Computed values

| Compound | System | Method | Remark | max. O restoring force [eV/Å] | Oxygen height increase Δh at peak force [Å] | Polar emission angle as the O comes clear of the surface [degrees] | Surface-parallel component of the O kinetic energy at escape [eV] | E_kin of the slab at the instant the ejected O clears the surface [eV] | Displacement of the most displaced slab atom as the oxygen atom clears the surface [Å] |
|---|---|---|---|---|---|---|---|---|---|
| bare amorphous HfO2 | recoil ejection of O from the surface, kick along the outward normal to the O atom, which has 3 O-Hf bonds to the surface and lies 1.21 Å below the highest atom, 1.19 nm² cell at 0 K, one trajectory after a recoil of 11.13 eV | r²SCAN molecular dynamics | a learned potential made the glass | 6.00 | 1.07 | 50 | 0.67 | 0.37 | 0.33 |